Task: estimate the PET-OMAD-S (machine-learned potential) result for Rb substituting for K in KICl2 (P63/mmc) (1 in 8).
Answer: ΔE_sub -0.07 eV

Q: What does MACE-MPA-0 (machine-learned potential) give for In substituting for Ga (2-fold site) in ScNiGa4 (P21/m) (1 in 16)?
A: The ΔE_sub is 0.60 eV.

Q: What does MS-B86bl give for Cu substituting for Ni in HfPdNiAl (P63mc) (1 in 8) (remark: doubtful: it includes the strain energy of another functional's geometry)?
A: The ΔE_sub is 0.44 eV.

Q: What does PET-OMat-S (machine-learned potential) give for an As_Se center in trigonal W2SeTe3 (P-3m1) (1 in 8) (remark: doubtful: it includes the strain energy of another functional's geometry)?
A: The ΔE_sub is 1.13 eV.